Within GGA-PBE, Y2Fe5Ni5 (Amm2) is found to have a ΔH_f of -0.19 eV/atom. monoclinic V2WCN2 (Pm, No. 6) (at the lattice parameters of Ta2WCN2) was studied in GGA-PBEsol, where its density of states within about 0.2 eV of the Fermi energy equals 0.365 states/eV per atom. Within GGA-PBEsol, orthorhombic SnPbZrNbO6 (Imm2, No. 44) (under uniaxial strain of +3% in the [100] direction, other dimensions fixed) is found to have a density of states within about 0.2 eV of the Fermi energy of 0.280 states/eV per atom, a strain energy E_s of 6.642 meV per atom and a uniaxial stress (tension positive) of 5.405 GPa. A sheet of GeBiSbSe4 was studied in GGA-PBE (remark: doubtful), where its ionization potential equals 5.61 eV. rhombohedral Fe2CoNi (R3m, No. 160) was studied in RPBE, where its density of states within about 0.2 eV of the Fermi energy equals 1.089 states/eV per atom, its average v_F equals 2.477 10⁵ m/s, its spin polarization P close to the Fermi level equals -70.64 % and its largest single-site spin moment (m_max) equals 2.611 Bohr magnetons. Within LDA, trigonal ordered In0.5Ga0.5N (P3m1, No. 156) (under +2.4% shear between [0001] and [1-100]) is found to have a hole conductivity effective mass (directional harmonic mean) of 0.196 m0, a strain energy E_s of 1.484 meV per atom and a shearing stress (τ) of 1.498 GPa. A sheet of HfSe2 was studied in PET-OMAD-S (machine-learned potential), where its lowest zone-center optical phonon frequency (negative if imaginary) equals 93.25 cm-1. Within PET-OMat-S (machine-learned potential), monoclinic HfWMo2N4 (P2/m, No. 10) (under +1.5% shear between [010] and [100]) is found to have a strain energy E_s of 1.035 meV per atom and a shearing stress (τ) of 2.104 GPa. Within r²SCAN+D3(BJ), trigonal ZrSnSSe3 (P3m1, No. 156) (-1.2% (0001) biaxial strain) is found to have a (0001) out-of-plane strain of 0.677 %. Within rigid-ion Morse (force field), monoclinic ordered Mg0.25Zn0.75O (Cm, No. 8) is found to have an atomic volume of 11.7 Å³ per atom. Within GGA-PBEsol, trigonal CuZn5O6 (P3m1, No. 156) (under +2.25% shear between [11-20] and [0001]) (remark: doubtful) is found to have a density of states within about 0.4 eV of the Fermi energy of 0.244 states/eV per atom and a spin polarization P close to the Fermi level of -23.28 %. spinel CdIn2Se4 (under uniaxial strain of +2.4% in the [111] direction, other dimensions fixed) was studied in PET-OMat-S (machine-learned potential), where its strain energy E_s equals 4.136 meV per atom and its uniaxial stress (tension positive) equals 1.970 GPa. rhombohedral ordered Sc0.75Al0.25N (R-3m, No. 166) (-1% uniaxial deformation along [11-20]) was studied in GGA-PBEsol, where its lattice parameter c equals 30.25 Å, its crystallographic density D_x equals 4.342 g/cm3, its average nearest-neighbor distance equals 2.165 Å, its shortest Sc–neighbor distance in the first coordination shell equals 2.205 Å, its maximum first-shell Sc–neighbour separation r_max equals 2.220 Å and its average transverse strain equals 0.214 %. Within PET-OMat-S (machine-learned potential), hexagonal WAs (P6_3mc, No. 186) is found to have a ΔH_f of 0.41 eV/atom. Within MACE-MPA-0 (machine-learned potential), orthorhombic NiCoF2Cl2 (Cmmm, No. 65) is found to have an atomic volume of 16.3 Å³ per atom. Within GGA-PBEsol, triclinic Si2GeN4 (P1, No. 1) (under uniaxial strain of +1% in the [010] direction, other dimensions fixed) is found to have a static dielectric constant κ of 8.8.